{"formula": "bixbyite indium oxide", "case": "indium-site cobalt, charge 0, spin 2, on the In site with 6 O at a mean 2.18 Å, about S6 symmetry, nucleus: In with 6 O at 2.13 to 2.24 Å, 3.81 Å from the atom with the most spin, mean of 6 alike", "xc": "HSE06", "remark": "the isotropic part lacks core polarization", "smallest-magnitude principal value of the ¹¹⁵In hyperfine tensor [MHz]": -0.48, "A(¹¹⁵In) principal value (second largest in magnitude) [MHz]": -2.38, "¹¹⁵In hyperfine A-tensor eigenvalue with the largest absolute value [MHz]": -2.65}
{"formula": "IGZO", "sg": "P2/m", "case": "tin–vacancy complex (Sn_In–V_In), Ga and Zn ordered in rows, charge -1, spin 1/2, on the In site with 6 O at a mean 2.19 Å and the In site with 6 O at a mean 2.19 Å, about C1 symmetry, nucleus: In with 6 O at 2.13 to 2.22 Å, 5.06 Å from the atom with the most spin", "xc": "HSE06", "remark": "the isotropic part lacks core polarization", "smallest-magnitude principal value of the ¹¹⁵In hyperfine tensor [MHz]": -5.59, "A(¹¹⁵In) principal value (second largest in magnitude) [MHz]": -6.26, "¹¹⁵In hyperfine A-tensor eigenvalue with the largest absolute value [MHz]": -6.44}